{"formula": "Sc-Pb compound Sc5Pb3", "sg": "P6_3/mcm", "case": "(10-12) surface plane", "xc": "r²SCAN", "surface energy σ [J/m²]": 1.03}
{"formula": "Co2ZnSi (cobalt zinc silicide)", "sg": "P4/mmm", "case": "(110) surface plane", "xc": "r²SCAN", "surface energy σ [J/m²]": 1.96}
{"formula": "Mg3AuGa3", "sg": "C2/m", "case": "(110) surface", "xc": "r²SCAN", "surface energy σ [J/m²]": 0.76}
{"formula": "Ga15AlTe8Se32(100)", "sg": "I-4", "xc": "r²SCAN", "surface energy σ [J/m²]": 0.24}
{"formula": "Ca2CdP2", "sg": "Cmc21", "case": "(001) surface", "xc": "r²SCAN", "remark": "may be polar", "surface energy σ [J/m²]": 0.84}
{"formula": "CsNdCuTe3", "sg": "Cmcm", "case": "(010) surface", "xc": "r²SCAN", "surface energy σ [J/m²]": 0.20}
{"formula": "spinel ZnFe2O4(210)", "sg": "Fd-3m", "xc": "r²SCAN", "surface energy σ [J/m²]": 1.36}
{"formula": "Ti3NiAl2N (titanium nickel aluminum nitride)", "sg": "Fd-3m", "case": "(110) surface plane, ISPIN = 1", "xc": "r²SCAN", "surface energy σ [J/m²]": 2.42}
{"formula": "La5InSe4 (lanthanum indium selenide)", "sg": "I4/m", "case": "(310) surface plane", "xc": "PBEsol", "surface energy σ [J/m²]": 0.60}
{"formula": "realgar (As4S4)", "case": "(010) surface plane", "xc": "r²SCAN+rVV10", "surface energy σ [J/m²]": 0.16}
{"formula": "HfTi3N2", "sg": "Amm2", "case": "(013) surface", "xc": "PBEsol", "surface energy σ [J/m²]": 2.50}
{"formula": "Ir3Te8 (iridium telluride)", "sg": "R-3", "case": "(02-21) surface plane", "xc": "r²SCAN+rVV10", "surface energy σ [J/m²]": 0.84}
{"formula": "GaAl31Sb16P16(11-1)", "sg": "C2", "xc": "r²SCAN", "surface energy σ [J/m²]": 0.79}
{"formula": "Cu8Mg4Ge4PTe15(100)", "sg": "Cm", "xc": "r²SCAN", "surface energy σ [J/m²]": 0.42}
{"formula": "Ca3Ga3TaSi2O14", "sg": "P321", "case": "(11-21) surface", "xc": "r²SCAN", "surface energy σ [J/m²]": 1.16}
{"formula": "SrCu2O2 (strontium copper oxide)", "sg": "I4_1/amd", "case": "(103) surface plane", "xc": "r²SCAN", "surface energy σ [J/m²]": 0.91}
{"formula": "Ag8Ga7AlSe8S8", "sg": "P1", "case": "(1-21) surface", "xc": "r²SCAN", "surface energy σ [J/m²]": 0.42}
{"formula": "Mn3Sn2", "sg": "Pnma", "case": "(001) surface", "xc": "r²SCAN", "surface energy σ [J/m²]": 0.95}
{"formula": "MgScAlO4 (magnesium scandium aluminum oxide)", "sg": "R3m", "case": "(11-23) surface plane", "xc": "r²SCAN+rVV10", "surface energy σ [J/m²]": 1.87}
{"formula": "wurtzite AlN(10-10)", "sg": "P6_3mc", "xc": "r²SCAN+rVV10", "surface energy σ [J/m²]": 2.62}
{"formula": "BaMg7Cd24Te32", "sg": "Fmm2", "case": "(010) surface", "xc": "r²SCAN", "surface energy σ [J/m²]": 0.28}
{"formula": "Ca3PtN (calcium platinum nitride)", "sg": "Pnma", "case": "(101) surface plane", "xc": "r²SCAN", "surface energy σ [J/m²]": 0.80}
{"formula": "fluorite CaF2(111)", "xc": "r²SCAN", "surface energy σ [J/m²]": 0.49, "lab value": "surface energy = 0.45 J/m² (fluorite, single crystal, (111) face, cleavage)"}
{"formula": "Cu12VAs3S16", "sg": "R3c", "case": "(10-10) surface", "xc": "r²SCAN", "remark": "may be polar", "surface energy σ [J/m²]": 0.42}